Simulation summary

(11-20) GaAlAsSb surface (P3m1, no. 156), 6.3 Å film
functional: HSE06 hybrid DFT
theoretical smallest direct gap: 1.580 eV

(111) fluorite CaF2 surface, 15.7 Å film
functional: HSE06 hybrid DFT
theoretical smallest direct gap: 8.802 eV
observed: bulk CaF2 (fluorite, Fm-3m): smallest direct gap 11.7 eV (single crystal, Γ15-Γ1 interband transition, above exciton peak, reflection spectra)

hexagonal La2O3 (P-3m1), (11-20) surface, 5.9 Å film
functional: DFT (PBE)
theoretical smallest direct gap: 2.435 eV
observed: La2O3 (C-form, Ia-3): optical gap 5.6 eV (film, onset of strong absorption, UV absorption edge)

(110) thortveitite-type Sc2Si2O7 surface, 10.1 Å film
functional: AM05
theoretical smallest direct gap: 4.412 eV